When a-SiO₂-ZrO₂-ZnO (molar ratio 66:23:11) is calculated with r2SCAN with HSE06's shift (remark: a learned potential made the glass), the calculated E_Tauc is 5.919 eV and the n(633 nm) is 1.656.
When amorphous Hf48Al40Zr12 oxide is calculated with r2SCAN+rVV10 (remark: a learned potential made the glass; this method failed its lab check; its conductivities tend to be low), the vibrational thermal conductivity at 600 K in the Allen–Feldman model is 1.11 W m⁻¹ K⁻¹.